Calculated properties

When CsCl-type plutonium monosulfide is calculated with mBEEF, the net magnetic moment is 3.00 μB per atom.
When gold(III) fluoride (space group C2/m, monoclinic) is calculated with LMBJ, the calculated band gap is 3.11 eV.
When MnFeCoNi (space group I-4m2) is calculated with PBEsol (remark: without LO-TO splitting), the highest zone-center phonon frequency is 300 cm⁻¹.
When NbV2Si (space group Ama2) (-0.5% biaxial strain in the (100) plane) is calculated with PET-MAD-S 1.6 (machine-learned potential), the volume is 14.0 Å³ per atom.
We ran MACE-MPA-0 (machine-learned potential) on BeHgSi2As4 (space group I-4) (remark: without LO-TO splitting) and found that its highest zone-center phonon frequency is 450 cm⁻¹.
We ran PET-MAD-S 1.6+D3(BJ) (machine-learned potential) on Na$_{2}$LiCa$_{6}$N$_{3}$Se$_{3}$ (space group C2/m, monoclinic) (-1.5% biaxial strain parallel to (100)) and found that its energy relative to the unstrained cell is 3.857 meV/atom and its mean in-plane stress, positive in tension is -2.196 GPa.
We ran PBEsol on Ca2B2SiO7 (space group P-421m) (-2% uniaxial strain along [100]) (remark: doubtful) and found that its hole mass (harmonic mean over directions) is 3.273 m_e.
We ran MACE-MPA-0 (machine-learned potential) on langasite-type Ca$_{3}$Al$_{3}$Si$_{2}$TaO$_{14}$ (remark: without LO-TO splitting) and found that its highest zone-center phonon frequency is 950 cm⁻¹.
When ordered Cd$_{0.5}$Zn$_{0.5}$S$_{0.5}$Se$_{0.5}$ (space group P6$_{3}$mc, hexagonal) (-2% biaxial strain parallel to (10$\bar{1}$0)) is calculated with PET-OMAD-S+D3(BJ) (machine-learned potential), the energy relative to the unstrained cell is 5.369 meV/atom and the mean in-plane stress, positive in tension is -1.864 GPa.
When ordered Ba$_{0.5}$Ca$_{0.5}$Se$_{0.5}$Te$_{0.5}$ (space group Cm, monoclinic) is calculated with HSE06, the calculated band gap is 2.40 eV.
When Co6PdRu (space group Pmm2) is calculated with LDA, the density of states within about 0.2 eV of the Fermi level is 1.174 states/eV per atom, the spin polarisation near the Fermi level is -11.27 % and the largest spin moment on one atom is 1.588 μB.
We ran PBEsol on Ti$_{8}$Pt intermetallic (space group I4/mmm, tetragonal) and found that its lowest optical phonon at the zone centre (negative if imaginary) is -94.50 cm⁻¹.
We ran PBEsol on strontium lead arsenide (SrPb$_{2}$As$_{2}$) (space group P$\bar{3}$m1, trigonal) and found that its lowest optical phonon at the zone centre (negative if imaginary) is 50.68 cm⁻¹.
When scandium zirconium nitride (Sc$_{4}$ZrN$_{5}$) (space group I4/m, tetragonal) (+0.5% biaxial strain parallel to (100)) is calculated with r2SCAN, the lattice constant c is 4.533 Å, the density is 4.893 g/cm³, the mean distance to the nearest neighbour is 2.246 Å, the shortest distance from N to its first shell of neighbours is 2.241 Å, the longest distance from N to its first shell of neighbours is 2.278 Å and the strain normal to the (100) plane is -0.239 %.
When cadmium sulfide (space group R3m, rhombohedral) (under 1.5 GPa) is calculated with HSE06, the calculated smallest direct gap is 2.211 eV and the hole mass (harmonic mean over directions) is 0.398 m_e. In experiments on CdS (P63mc) at ambient pressure, the band gap is 2.4 eV (295 K) and the hole mass is 0.8 m_e (300 K).
When tungsten ruthenium iridium oxide (WRuIr$_{2}$O$_{8}$) (space group Cmm2, orthorhombic) (+2% [100] uniaxial strain) is calculated with PET-MAD-S 1.6 (machine-learned potential), the energy relative to the unstrained cell is 5.400 meV/atom and the uniaxial stress, positive in tension is 7.642 GPa.